Computed values

B₂Al₄N₅As (P3m1) by PET-OMat-S (machine-learned potential) (remark: without LO-TO splitting) => highest-frequency Γ mode without LO–TO splitting 1098 cm^-1
GaRuCl₆ (R3̄), (0001)-plane biaxial strain: +3% by DFT-PBEsol => net magnetization 0.12 μB/atom
Hf3Cr2In3 (Immm), spins alternating (001) planes by DFT-r2SCAN (remark: doubtful: it includes the strain energy of another functional's geometry) => total energy with respect to the ferromagnetically initialized calculation 47.96 meV per Cr atom
GaAlAg₂O₄ (R3̄m) by GAM => volume 12.4 Å^3/atom
IrMn₂ (C2/m) by DFT-r2SCAN => average DOS within approximately ±0.2 eV of the Fermi level 0.960 states/eV per atom
MoCuO₄ (Cmcm), uniaxial strain ε = +0.8% along [100] by DFT-PBEsol => net magnetization 0.17 μB/atom
W₂MoS₄Se₂ (P3̄m1) by MS1 (remark: doubtful: it includes the strain energy of another functional's geometry) => formation energy -0.38 eV atom⁻¹
TiSn₄S₄Se₆ (P3m1) by rev-vdW-DF2 (remark: doubtful: the gap is so narrow that the bands may be inverted) => CBM effective mass 0.64 m₀